At the r²SCAN level, TlLi3Te3 (Pm-3m, no. 221) shows a density of states within about 0.2 eV of the Fermi level of 0.402 states/eV per atom.

According to r²SCAN, Pb2AlBiO6 (Fm-3m) (at 6 GPa) (remark: doubtful) has a calculated smallest direct gap of 0.983 eV.

According to GGA-PBE, rutile SnO2 (P42/mnm, no. 136) (+3% uniaxial strain along [001]) (remark: without LO-TO splitting) has a highest zone-center phonon of 715 cm⁻¹. Experimentally, unstrained SnO2 (rutile, P42/mnm) has a highest zone-centre phonon of 776 cm⁻¹ (single crystal, B2g, Raman).

According to GGA-PBE, TaS2 (Pnnm, no. 58) (on the lattice of RuS2) has a density of states within about 0.2 eV of the Fermi level of 0.713 states/eV per atom.

At the MACE-MPA-0 (machine-learned potential) level, Mn2Ir3Au3 (P-4m2) shows a formation energy of 0.1 eV per atom.

According to GFN1-xTB (tight binding), 14H-SiC (P3m1) has an electron effective mass of 0.64 electron masses. Experimentally, SiC (phase not stated) has an electron mass of 0.6 m_e.

According to PBE+D3(BJ), MoSTe (P-3m1, no. 164) (-3% biaxial strain in the (0001) plane) has a strain normal to the (0001) plane of 1.242 %.

According to LDA, TaTe2 (R-3m, no. 166) (remark: without LO-TO splitting) has a highest zone-center phonon of 220 cm⁻¹.

According to GGA-PBEsol, Sn2Si (Imm2) has a volume of 31 Å³ per atom.

At the GFN1-xTB (tight binding) level, zinc-blende AlP shows a bulk modulus of 69 GPa. In experiments on it, the bulk modulus is 95 GPa.

According to LAK, a 2D form of SnBa3O4 (+2% uniaxial strain along a shortest lattice vector, other dimensions held) has a calculated band gap of 0.6 eV.

At the r²SCAN+rVV10 level, vacancy-ordered double perovskite PtCs2I6 (+0.8% biaxial strain in the (111) plane) shows an energy relative to the unstrained cell of 0.422 meV/atom and a mean in-plane stress, positive in tension of 0.233 GPa.

At the MACE-MPA-0 (machine-learned potential) level, Al2AgCo (P4/mmm, no. 123) (-1% uniaxial strain along [001]) (remark: without LO-TO splitting) shows a highest zone-center phonon of 350 cm⁻¹.

According to vdW-DF-cx, PdSe2 (Pa-3) (+1.5% biaxial strain in the (010) plane) has a density of states within about 0.4 eV of the Fermi level of 0.569 states/eV per atom.

At the PBE+U level, Ag4Mn5Li3O12 (C2/m, no. 12) shows a largest spin moment on one atom of 3.860 μB.

At the r²SCAN+rVV10 level, PbGaPt6 (P4/mmm, no. 123) (remark: doubtful: it includes the strain energy of another functional's geometry) shows a formation energy of -0.3 eV per atom.